r2SCAN+D4 run on sulfur dichloride in #4 finished: formation energy = -0.23 eV per atom
an optimally tuned hybrid (PBE-based, with a spin-orbit correction) run on RbPb2ClF4 in P4/mmm finished: calculated excess of the least direct gap over the band gap, by the optimally tuned hybrid = 0.50 eV